{"compound": "LiBeAs", "space_group": "#129", "system": "mobile holes (h⁺)", "method": "r²SCAN + spin-orbit coupling", "absolute Seebeck coefficient S(T = 600 K) at doping level N = 1e+18 cm⁻³ [μV/K]": 617, "absolute Seebeck coefficient S(T = 600 K) at doping level N = 1e+19 cm⁻³ [μV/K]": 420, "absolute Seebeck coefficient S(T = 600 K) at doping level N = 1e+20 cm⁻³ [μV/K]": 230, "absolute Seebeck coefficient S(T = 600 K) at doping level N = 1e+21 cm⁻³ [μV/K]": 76}